Q: What does PBEsol give for tantalum-vacancy-assisted migration of tantalum-site vanadium in WC-type TaN (path: the lowest for long-range travel within one plane) (remark: it may have changed its form; not checked against measurements)?
A: The migration energy at -2% biaxial strain in the (001) plane is 3.699 eV.